DFT results

BiSbS₂I₂ (Pmn2₁), 2D form, 2-layer-thick film | rev-vdW-DF2 | electron affinity 4.3 eV
Pd₅Pt₃Si (Imm2) | GGA-PBEsol | volume 14 Å³/atom
Fe₁₆IrAu (C2/m) | PBEsol+DMFT | largest lasting moment of a d shell in the paramagnet 1.926 μB | largest instantaneous moment of a d shell 2.427 μB
ordered GaTe₀.₅Se₀.₅ (P-1), cadmium incorporated on the gallium sublattice (site 3 of 4), substituted fraction x = 1/16 | rVV10 | lattice constant a 4.052 Å | lattice constant b 6.971 Å | lattice constant c 16.75 Å | mean distance from the doped site to its 4 nearest neighbours 2.685 Å | change in volume per atom 0.094 %
EuRhSi3 (I4mm), (100) surface, 8.3 Å film | MACE-MPA-0 (machine-learned potential) | surface energy 1.0 J/m2
ordered W₀.₂₅Mo₀.₇₅S₀.₅Te₁.₅ (Pm) | rVV10 | density of states within about 0.4 eV of the Fermi level 0.373 states/eV per atom
SrMgSi₄ (P6/mmm) | LDA | density of states within about 0.4 eV of the Fermi level 0.425 states/eV per atom
Mg₃Y₂Co₂ (P2/m) | HSE | computed band gap 0.0 eV
Zn8In8PO19 (R3m) | GGA-PBEsol | computed gap between filled and empty levels 0.000 eV
Mn2SiGe3 (Amm2) | LDA (remark: not the ground state) | energy of mixing from MnSi2 and MnGe2 in the I4/mmm structure 27.78 meV/atom
ilmenite cadmium metastannate, scandium incorporated on the tin sublattice, substituted fraction x = 1/8 | BEEF-vdW | net spin moment of the cell 0.999 μB | largest spin moment on one atom 0.096 μB
Ru₂Pt₅AgAl₇ (Cm) | HSEsol (remark: doubtful: the cells may differ in a second way, such as a distortion that only some of them made, so their differences needn't come from the stated change) | density of states within about 0.4 eV of the Fermi level 0.418 states/eV per atom